VO(OH)2 (C2/c): calculated and measured properties

Density
- calculated, r2SCAN+U+rVV10: 3.35 g/cm³
- calculated, r2SCAN meta-GGA: 3.3 g/cm³
- calculated, r2SCAN+rVV10: 3.36 g/cm³
- calculated, r2SCAN+D4: 3.34 g/cm³
- calculated, r2SCAN+U: 3.29 g/cm³
- experiment: 3.24 g/cm³ (duttonite)